Simulation summary

When monoclinic Li2Rh2GeO6 (space group C2/m) is calculated with r2SCAN, the energy offset between the first and second valence bands is 0.16 eV.
We ran r2SCAN on hexagonal Na3La9O3(BO3)8 (space group P-62m) and found that its energy offset between the first and second valence bands is 0.42 eV.
We ran r2SCAN+rVV10 on monoclinic CsBiGeTe3 (space group P2_1/m) and found that its energy offset between the first and second valence bands is 0.27 eV.
We ran r2SCAN on CaAl2Se2S2 (space group Cccm) and found that its energy offset between the first and second valence bands is 0.12 eV.
When rhombohedral cesium strontium hydride Cs4SrH6 (space group R-3c) is calculated with r2SCAN+rVV10, the energy offset between the first and second valence bands is 0.05 eV.
We ran r2SCAN+rVV10 on triclinic C21H13ClO (space group P-1) and found that its energy offset between the first and second valence bands is 0.07 eV.
When triclinic C11H9AgClN3S (space group P-1) is calculated with r2SCAN+rVV10, the energy offset between the first and second valence bands is 0.17 eV.
When C12H10FN3O (space group P21) is calculated with r2SCAN+rVV10, the energy offset between the first and second valence bands is 0.02 eV.
When orthorhombic Cs2Pb2Cl5F (space group Amm2) is calculated with r2SCAN+rVV10, the energy offset between the first and second valence bands is 1.18 eV.
When rhombohedral lead cadmium sulfide PbCdS2 (space group R-3m) is calculated with r2SCAN, the energy offset between the first and second valence bands is 1.08 eV.
We ran r2SCAN+rVV10 on rhombohedral strontium lead uranium sulfide Sr2PbUS6 (space group R3) and found that its energy offset between the first and second valence bands is 0.82 eV.
We ran r2SCAN+rVV10 on monoclinic C12H10N4 (space group P2_1/c) and found that its energy offset between the first and second valence bands is 0.00 eV.
We ran r2SCAN+rVV10 on monoclinic sodium holmium chloride Na3HoCl6 (space group P2_1/c) and found that its energy offset between the first and second valence bands is 0.00 eV.
We ran r2SCAN on trigonal barium magnesium copper phosphide Ba3Mg2Cu2P4 (space group P-3m1) and found that its energy offset between the first and second valence bands is 0.00 eV.
When orthorhombic K2C2O4 (space group Pbam) is calculated with r2SCAN, the energy offset between the first and second valence bands is 0.11 eV.
We ran r2SCAN on Cd4SF6 (space group P42/nmc) and found that its energy offset between the first and second valence bands is 0.00 eV.
When tetragonal ordered SrSe0.8S0.2 (space group I4/mmm) is calculated with r2SCAN+rVV10, the energy offset between the first and second valence bands is 0.00 eV.
When tetragonal barium neodymium palladium oxide BaNd2PdO5 (space group P4/mbm) is calculated with r2SCAN, the energy offset between the first and second valence bands is 0.00 eV.
When trigonal rubidium sodium rhodium bromide Rb2NaRhBr6 (space group P-3m1) is calculated with r2SCAN+rVV10, the energy offset between the first and second valence bands is 0.00 eV.
We ran r2SCAN+rVV10 on hexagonal cesium calcium sulfide Cs6CaS4 (space group P6_3mc) and found that its energy offset between the first and second valence bands is 0.13 eV.
We ran r2SCAN+rVV10 on BaLaAuSe3 (space group P21/m) and found that its energy offset between the first and second valence bands is 0.42 eV.
We ran r2SCAN on CuTi2(PO4)3 (space group R-3c) and found that its energy offset between the first and second valence bands is 0.00 eV.
When trigonal PaSeSBr (space group P3m1) is calculated with r2SCAN+rVV10, the energy offset between the first and second valence bands is 0.49 eV.
When Rb3SmTm2Te6 (space group C2/m) is calculated with r2SCAN+rVV10, the energy offset between the first and second valence bands is 0.00 eV.
When monoclinic CH3OSCl (space group P2_1/c) is calculated with r2SCAN+rVV10, the energy offset between the first and second valence bands is 0.07 eV.
We ran r2SCAN+rVV10 on Na2LiSbCl6 (space group R3) and found that its energy offset between the first and second valence bands is 1.24 eV.
When monoclinic C10H12N4O4 (space group P2_1) is calculated with r2SCAN+rVV10, the energy offset between the first and second valence bands is 0.01 eV.
When rhombohedral lithium thallium platinum oxide Li3Tl3PtO8 (space group R-3m) is calculated with r2SCAN, the energy offset between the first and second valence bands is 0.00 eV.
When Tl2PdI2Cl4 (space group C2/m) is calculated with r2SCAN+rVV10, the energy offset between the first and second valence bands is 0.33 eV.
When orthorhombic cesium samarium copper sulfide CsSm2CuS4 (space group Cmcm) is calculated with r2SCAN+rVV10, the energy offset between the first and second valence bands is 0.00 eV.
When monoclinic BaSe2O5 (space group P2_1/c) is calculated with r2SCAN, the energy offset between the first and second valence bands is 0.00 eV.
When Cs3IF2 (space group Immm) is calculated with r2SCAN+rVV10, the energy offset between the first and second valence bands is 0.04 eV.